First-principles data

| crystal | symmetry | system | method | remark | result |
|---|---|---|---|---|---|
| triclinic Zr2Mo3WO16 | P1, triclinic | -1% biaxial strain in the (001) plane | r2SCAN | - | strain-induced change in total energy 1.951 meV/atom; average of the two in-plane principal stresses (tension taken as positive) -2.124 GPa |
| SrPb2Te3 | P-3m1 | on the lattice of SrSn2Te3 | rVV10+SOC | - | reciprocal of the direction-averaged inverse hole effective mass 0.102 m₀; Voigt–Reuss–Hill shear modulus 22.40 GPa; Hill Young's modulus E_H 57.35 GPa; elastic constant C11 71.69 GPa; elastic constant C12 22.24 GPa |
| tetragonal CuNi2In | I-4m2, tetragonal | - | rMS-RPBEl | - | DOS within ~0.2 eV of E_F 0.588 states/eV per atom; average v_F 4.823 10⁵ m/s |
| MoRu4Cu | I422 | - | PBEsol | - | reflectance at 589 nm 65.59 %; real part of the complex refractive index at 589 nm 4.508; imaginary refractive index (589 nm) 4.698; real part of the complex refractive index at 193 nm 0.920; imaginary refractive index (193 nm) 2.594 |
| trigonal SrLaZn2Si2 | P-3m1, trigonal | - | N12 | - | DOS within ~0.4 eV of E_F 0.441 states/eV per atom |
| tetragonal Fe8Cd | I4/mmm, tetragonal | - | PET-OMat-S (machine-learned potential) | - | lowest optical phonon frequency at Γ (imaginary shown as negative) 82.12 cm⁻¹ |
| Ca2Au5Al2 | P4/mmm | +1% biaxial strain in the (100) plane, other dimensions held | r2SCAN | doubtful | DOS within ~0.2 eV of E_F 0.424 states/eV per atom |
| tetragonal Ti4AgAl5 | P4/mmm, tetragonal | - | PBEsol+DMFT | - | largest lasting magnetic moment of any d shell in the paramagnetic regime 0.300 μB; highest instantaneous on-site magnetic moment of the d electrons 1.656 μB; mass enhancement m*/m 1.252 |